First-principles data

Calculations on Li on Sr's site in Aurivillius-phase SrBi2Ta2O9 (Cmc21) (in the growth that favours it most) with r2SCAN with HSE06 band edges yield an E$_{form}$ (E$_F$ at midgap) of 0.81 eV. With r2SCAN with HSE06 band edges, we obtain for S vacancy in Li3BS3 (Pnma) (site 4c at 0.3 0.25 0.16) a zero-phonon energy for electron capture at a centre of charge +1 of 2.26 eV and a reorganization energy for electron capture by the q = +1 defect of 1.61 eV. With r²SCAN, we obtain for the (001) surface of ScVO2(SeO3)2 (P21/c) (ending in O2Se over O) an E$_{surf}$ of 0.3 J/m2. With r2SCAN with HSE06 band edges, we obtain for a vacant rhodium site ($\mathrm{Va_{Rh}}$) in 3R-AgRhO$_2$ (remark: further charges may be stable) an unpaired electron number in the q = 0 state of 3, an unpaired electron number in the q = -1 state of 2, an unpaired electron number in the q = -2 state of 1 and an unpaired electron number in the q = -3 state of 0.00. With r2SCAN with HSE06 band edges, we obtain for interstitial yttrium ($\mathrm{Y_{i}}$) in yttrium oxytelluride (Y$_2$O$_2$Te) (I4/mmm) (in the growth regime where the defect forms most readily) (remark: further charges may be stable) an E$_{form}$ (E$_F$ at midgap) of 4.21 eV. Calculations on arsenic substituting for antimony ($\mathrm{As_{Sb}}$) in Sr$_5$Al$_2$Sb$_6$ (Pnma) (8d site (0.17, 0.56, 0.17), growth conditions most favorable to the defect) with r2SCAN+rVV10 with HSE06 band edges (remark: Its formation energy is below zero at every Fermi level, so either the crystal takes up this defect in bulk, or a competing phase that would limit it isn't listed) yield a formation energy (charge 0, Fermi level at VBM) of -0.13 eV. With HSE, we obtain for fluorine substituting for oxygen ($\mathrm{F_{O}}$) in α-vanadium pentoxide (Wyck. 4e, frac. coords [0.25, 0.1, 0.49]) a ZPL position for hole capture by a center of charge 0 of 2.13 eV, a d$_{FC}$ (hole capture, initial charge state 0) of 0.88 eV, an average vibrational quantum for hole capture by a center of charge 0 of 96 meV, a lower bound on the electron–phonon coupling strength (Huang–Rhys S) for hole capture at defect charge 0 of 9.2, a classical activation energy for non-radiative capture of a hole by the defect with charge 0 of 0.45 eV and a luminescence band maximum for radiative capture of a hole by the defect with charge 0 of 1.26 eV. With HSE, we obtain for interstitial oxygen ($\mathrm{O_{i}}$) in alpha-Ga$_4$GeO$_8$ a zero-phonon energy for electron capture at a centre of charge +1 of 2.77 eV and a reorganization energy for electron capture by the q = +1 defect of 2.17 eV. With r2SCAN with HSE06 band edges, we obtain for a samarium substitutional on copper in Zr7Cu4S16 (R3m, no. 160) (Wyckoff position 3a at (0, 0, 0.29), chemical potentials most favourable to the defect) (remark: further charges may be stable) a formation energy (charge +2, Fermi level at VBM) of -1.82 eV, a formation energy (charge +1, Fermi level at VBM) of -0.76 eV and a formation energy (charge 0, Fermi level at VBM) of 0.32 eV. Calculations on olivine-type Mg$_2$SiS$_4$ with r²SCAN yield a hull distance of 0.0 meV/atom, an E$_{coh}$ per atom of 4.17 eV/atom and a density ρ of 2.43 g/cm^3. Calculations on the (101) face of BaLaCuS$_3$ (Pnma) (outermost layer Cu, subsurface S and S, from the bulk band edges) with HSE yield an EA of 3.1 eV. Calculations on Li on Sr's site in Sr2Bi2O2Se3 (C2/m) with DD-RSH-CAM yield a trap level E$_t$ − E$_v$ (-/0) of 0.00 eV and a trap depth E$_c$ − E$_t$ (-/0) of 1.80 eV.